Formula	Symmetry	Theory	Remark	Result
Co4TeO8	P-1	hybrid DFT (HSE06)	-	sizes of the largest moments within atomic spheres (Co) 2.62 μB; sizes of the largest moments within atomic spheres (O) 0.11 μB
BiFeB2O6	R-3	hybrid DFT (HSE06)	-	sizes of the largest moments within atomic spheres (Fe) 4.11 μB
Ce6N5	C2/m	hybrid DFT (HSE06)	-	sizes of the largest moments within atomic spheres (Ce) 0.93 μB
InAgLiF6	P42nm	hybrid DFT (HSE06)	-	sizes of the largest moments within atomic spheres (Ag) 0.65 μB
NaO3	Imm2	hybrid DFT (HSE06)	-	sizes of the largest moments within atomic spheres (O) 0.31 μB
WK3Cl2F6	P-3m1	hybrid DFT (HSE06)	-	sizes of the largest moments within atomic spheres (W) 0.44 μB
Cs2IrBr4Cl2	I4/mmm	hybrid DFT (HSE06)	-	sizes of the largest moments within atomic spheres (Ir) 0.61 μB
Ag5Sc2F12	C2/m	hybrid DFT (HSE06)	-	sizes of the largest moments within atomic spheres (Ag) 0.61 μB
VWO4	P-1	hybrid DFT (HSE06)	-	sizes of the largest moments within atomic spheres (V) 1.54 μB; sizes of the largest moments within atomic spheres (W) 0.39 μB
RhZnLa2O6	P21/c	hybrid DFT (HSE06)	-	sizes of the largest moments within atomic spheres (Rh) 0.58 μB
BaVB2O6	R-3	hybrid DFT (HSE06)	-	sizes of the largest moments within atomic spheres (V) 0.82 μB
Mg3Cr2O8	C2221	hybrid DFT (HSE06)	-	sizes of the largest moments within atomic spheres (Cr) 0.81 μB
Co2ZnSbO6	P1	hybrid DFT (HSE06)	In HSE06's run a moment on Co fell from 1.95 to 0.01 μB. In many like cases that we examined, a state that kept its moment lay lower in HSE06, so this gap may be a higher state's, and far off	sizes of the largest moments within atomic spheres (Co) 2.58 μB
CrZrSnO6	P42nm	hybrid DFT (HSE06)	-	sizes of the largest moments within atomic spheres (Cr) 1.74 μB
Ba3Cr2O8	Cc	hybrid DFT (HSE06)	-	sizes of the largest moments within atomic spheres (Cr) 0.77 μB
RhTiRuSe4	Cm	hybrid DFT (HSE06)	-	sizes of the largest moments within atomic spheres (Ti) 0.76 μB